| compound | method | remark | volume per cation [Å³] | ΔE vs. bulk WZ (P63mc) [meV per cation] |
|---|---|---|---|---|
| bulk body-centred tetragonal (P42/mnm) ZnO | r²SCAN+rVV10 | not checked against measurements | 24.54 | 76.7 |